DFT results

- amorphous InGaZnO_x (In/Ga/Zn molar ratio 4/2/3), O atom (bonded to 3 In; 3.96 Å from the defect) at interstitial H (charge -1; as H on metal; nearest metals In at 1.8 Å, In at 2.2 Å, Zn at 2.4 Å, In at 2.5 Å and In at 3.1 Å): LAK on r²SCAN geometries (remark: such values missed their lab check; a learned potential made the glass; usually not the lowest form at this charge) NQCC C_Q for ¹⁷O 4.67 MHz
- amorphous phase of TiSi₂O₆, reaction Ti-O + H2O → Ti-OH + H-O of one molecule with one Ti-O bond, at one 1.81 Å bond picked as typical, with the attacked Ti bonded to 4 O, and the leaving O to 1 Si and 1 Ti at an angle of 155° to the bond, at the transition state: r²SCAN+rVV10 (remark: a learned potential made the glass; the attacked bond doesn't fully break) imaginary frequency ωi of the unstable mode in an otherwise rigid glass 634 cm⁻¹, d(Ti–O) between the attacked and leaving atoms 2.12 angstrom, Ti–O_mol distance at the attacked Ti 1.96 angstrom, distance between the O of the molecule and the transferred H 1.24 angstrom, O···H distance (leaving atom to transferred atom) 1.17 angstrom
- C₂H₆* on hexagonal La₂O₃(0001) hydroxylated to 10.0 OH per nm², molecularly adsorbed at 0.83 per nm²: r²SCAN+rVV10 (remark: not checked against measurements; one of several forms of this termination; the surface is metastable, as it has a lower form) adsorption energy (negative if bound) -0.34 eV
- W in #229, constant hydrostatic P = −2 GPa, tension ∥ [100], other σij relaxed, σ and ε referenced to the state under P alone: DFT-PBEsol σ_true at 15% tensile strain 29.4 GPa, σ_true at 16.2% tensile strain 29.0 GPa, σ_true at 17.5% tensile strain 27.8 GPa
- nitrided SiO2 on Si(001), Si atom (bonded to 3 O at 1.61 to 1.63 Å and 1 Se at 2.22 Å; bonded to the added Se; 1.7 Å into the amorphous SiO2 from the interface) at an N dangling bond (backed by two Si) with Se in place of the N (charge 0; 2.1 Å into the amorphous SiO2 from the interface) in a stack: PBEsol ΔSCF on HSE06 geometries (remark: atoms' shifts narrowly missed their lab check; one small model of the interface; the frozen core made Si's shifts 12% too large in test molecules) ΔBE (Si 2p, same atom, with defect minus without) -0.02 eV, initial-state component of the Si 2p CLS vs. the same atom in the defect-free cell 0.31 eV, Si 2p ΔBE, final-state part (with defect minus without, same atom) -0.33 eV
- clean Ru(0001), reaction [C4H9S]* + Ru(EtCp)(dmpd) → dmpd* + [C4H9S]Ru(EtCp) (Ru(EtCp)(dmpd) = (2,4-dimethylpentadienyl)(ethylcyclopentadienyl)ruthenium) at a full inhibitor layer of butanethiol (bound by BuSH → C4H9S* + ½ H2; 5.7 per nm²), less one molecule per cell,, cell footprint 1.57 nm², gas pressure set to 10 Pa: transition-state theory on rev-vdW-DF2//r²SCAN+rVV10 (remark: not checked against measurements; a higher saddle may lie on the way; from a constrained structure, not a true saddle; the separated products may be too high; with estimated vibrations) log10 of the net rate per site in s⁻¹ at 150 °C, ignoring competing reactions -37.0, log10 of the net rate per site in s⁻¹ at 250 °C, ignoring competing reactions -29.4, log10 of the net rate per site in s⁻¹ at 350 °C, ignoring competing reactions -24.5
- Si dangling bond backed by two C and one N near the nitrided SiO₂/4H-SiC(112̄0) interface, 0.7 Å deep in the 4H-SiC, measured from interface 2: DFT-HSE06 (remark: one site in one model; this method missed its lab check) isotropic part of the 29Si hyperfine tensor at the atom with the largest spin, charge state 0 -722.8 MHz
- amorphous phase of InGaZnO₄ (270 K/ps quench), O atom (bonded to 2 Ga and 1 Zn at 1.81 to 1.97 Å), defect-free quenched configuration #4: DFT-r2SCAN (remark: such values missed their lab check; a learned potential made the glass) NQCC C_Q for ¹⁷O 5.61 MHz, EFG asymmetry parameter η 0.58